Computed values

| compound | symmetry | theory | result |
|---|---|---|---|
| AlHgCdCuS4 | I-4 | PET-MAD-S 1.6 (machine-learned potential) | elastic constant C44 34.32 GPa; highest zone-center phonon frequency of the computed cell 432.5 cm-1; ΔE_mix vs. I-4 CuHg2AlS4 and I-4 CuCd2AlS4 -0.756 meV atom⁻¹; Hill-averaged Poisson ratio 0.349; longitudinal acoustic velocity (polycrystalline average) 4.418 km s⁻¹; v_t (polycrystal) 2.127 km s⁻¹ |
| Mg2STe | I-42d | GGA-PBEsol | elastic constant C44 22.02 GPa; Hill-averaged Poisson ratio 0.358; longitudinal acoustic velocity (polycrystalline average) 4.556 km s⁻¹; v_t (polycrystal) 2.140 km s⁻¹; θ_D^el 237.9 K |
| Al4Pt4Ba | I4/m | PET-MAD-S 1.6 (machine-learned potential) | elastic constant C44 33.23 GPa; Hill-averaged Poisson ratio 0.329; longitudinal acoustic velocity (polycrystalline average) 4.194 km s⁻¹; v_t (polycrystal) 2.119 km s⁻¹; θ_D^el 261.1 K |
| FeNi2 | I4/mmm | PET-OMat-S (machine-learned potential) | elastic constant C44 121.4 GPa; Hill-averaged Poisson ratio 0.282; longitudinal acoustic velocity (polycrystalline average) 5.628 km s⁻¹; v_t (polycrystal) 3.099 km s⁻¹; θ_D^el 461.9 K |
| SrBaS2O8 | P-3m1 | SevenNet-l3i5+D3(BJ) (machine-learned potential) | elastic constant C44 26.53 GPa; Hill-averaged Poisson ratio 0.334 |
| Co6Ru | R-3 | SevenNet-l3i5 (machine-learned potential) | elastic constant C44 70.15 GPa; Hill-averaged Poisson ratio 0.320; longitudinal acoustic velocity (polycrystalline average) 5.765 km s⁻¹; v_t (polycrystal) 2.964 km s⁻¹; θ_D^el 441.9 K |
| V2TiHfN4 | R3m | MACE-MPA-0 (machine-learned potential) | elastic constant C44 143.8 GPa; Hill-averaged Poisson ratio 0.292; longitudinal acoustic velocity (polycrystalline average) 7.029 km s⁻¹; v_t (polycrystal) 3.810 km s⁻¹; θ_D^el 593.6 K |
| CoMn3 | I4/mmm | MACE-MPA-0 (machine-learned potential) | elastic constant C44 149.8 GPa; Hill-averaged Poisson ratio 0.213; longitudinal acoustic velocity (polycrystalline average) 5.722 km s⁻¹; v_t (polycrystal) 3.456 km s⁻¹; θ_D^el 513.2 K |
| Al3RhLa3Ge2 | P-62m | PET-OMat-S (machine-learned potential) | elastic constant C44 67.40 GPa; Hill-averaged Poisson ratio 0.290; longitudinal acoustic velocity (polycrystalline average) 4.451 km s⁻¹; v_t (polycrystal) 2.421 km s⁻¹; θ_D^el 284.2 K |
| SbH4Br | P4/nmm | vdW-DF3-opt2 | elastic constant C44 13.76 GPa; Hill-averaged Poisson ratio 0.281 |
| Au2Sr2PAs | P-6m2 | GGA-PBEsol | elastic constant C44 31.46 GPa; Hill-averaged Poisson ratio 0.257; longitudinal acoustic velocity (polycrystalline average) 3.880 km s⁻¹; v_t (polycrystal) 2.220 km s⁻¹; θ_D^el 257.2 K |
| Al3AuSc2 | P6_3/mmc | PET-OMAD-S (machine-learned potential) | elastic constant C44 56.39 GPa; Hill-averaged Poisson ratio 0.248; longitudinal acoustic velocity (polycrystalline average) 5.447 km s⁻¹; v_t (polycrystal) 3.155 km s⁻¹; θ_D^el 401.4 K |
| NiMoAs | P-62m | PET-OMat-S (machine-learned potential) | elastic constant C44 81.16 GPa; Hill-averaged Poisson ratio 0.333; longitudinal acoustic velocity (polycrystalline average) 5.602 km s⁻¹; v_t (polycrystal) 2.802 km s⁻¹; θ_D^el 391.4 K |
| In3CuPt2La3 | P-62m | SevenNet-l3i5 (machine-learned potential) | elastic constant C44 22.22 GPa; Hill-averaged Poisson ratio 0.390; longitudinal acoustic velocity (polycrystalline average) 3.328 km s⁻¹; v_t (polycrystal) 1.416 km s⁻¹; θ_D^el 164.8 K |
| Ca4N2ClI | R-3m | PET-OMAD-S (machine-learned potential) | elastic constant C44 36.34 GPa; Hill-averaged Poisson ratio 0.211; longitudinal acoustic velocity (polycrystalline average) 5.549 km s⁻¹; v_t (polycrystal) 3.357 km s⁻¹; θ_D^el 405.6 K |
| ZnIr3Ru2 | P4/mmm | PET-OMAD-S (machine-learned potential) | elastic constant C44 161.6 GPa; Hill-averaged Poisson ratio 0.247; longitudinal acoustic velocity (polycrystalline average) 5.447 km s⁻¹; v_t (polycrystal) 3.156 km s⁻¹; θ_D^el 435.7 K |
| Pt3RhLa2Si4 | P-4m2 | GGA-PBEsol | elastic constant C44 83.82 GPa; Hill-averaged Poisson ratio 0.362 |
| AlAg4 | I4/m | EAM (force field) | elastic constant C44 43.83 GPa; Hill-averaged Poisson ratio 0.361; longitudinal acoustic velocity (polycrystalline average) 3.913 km s⁻¹; v_t (polycrystal) 1.827 km s⁻¹; θ_D^el 238.6 K |
| PtNi4Pd4 | I4/mmm | EAM (force field) | elastic constant C44 83.18 GPa; highest zone-center phonon frequency of the computed cell 223.4 cm-1; ΔE_mix vs. I4/mmm Pd4Ni5 and I4/mmm Pd4Pt5 -26.74 meV atom⁻¹; Hill-averaged Poisson ratio 0.362; longitudinal acoustic velocity (polycrystalline average) 4.498 km s⁻¹; v_t (polycrystal) 2.092 km s⁻¹ |
| Ru2PbO6 | P-31m | MACE-MPA-0 (machine-learned potential) | elastic constant C44 23.78 GPa; Hill-averaged Poisson ratio 0.305; longitudinal acoustic velocity (polycrystalline average) 4.068 km s⁻¹; v_t (polycrystal) 2.156 km s⁻¹; θ_D^el 295.8 K |
| Y2SbTe | P4/mmm | PET-OMAD-S (machine-learned potential) | elastic constant C44 15.48 GPa; Hill-averaged Poisson ratio 0.291; longitudinal acoustic velocity (polycrystalline average) 4.088 km s⁻¹; v_t (polycrystal) 2.218 km s⁻¹; θ_D^el 242.2 K |
| Al2BaPo4 | I422 | PET-MAD-S 1.6 (machine-learned potential) | elastic constant C44 15.91 GPa; Hill-averaged Poisson ratio 0.241; longitudinal acoustic velocity (polycrystalline average) 2.510 km s⁻¹; v_t (polycrystal) 1.465 km s⁻¹; θ_D^el 143.0 K |
| Ag3Cs3As2 | R-3m | r²SCAN | elastic constant C44 9.02 GPa; Hill-averaged Poisson ratio 0.337; longitudinal acoustic velocity (polycrystalline average) 2.417 km s⁻¹; v_t (polycrystal) 1.200 km s⁻¹; θ_D^el 124.4 K |
| TaCuAg2Te4 | P-42m | vdW-DF-cx | elastic constant C44 10.30 GPa; Hill-averaged Poisson ratio 0.322; longitudinal acoustic velocity (polycrystalline average) 2.569 km s⁻¹; v_t (polycrystal) 1.316 km s⁻¹; θ_D^el 142.9 K |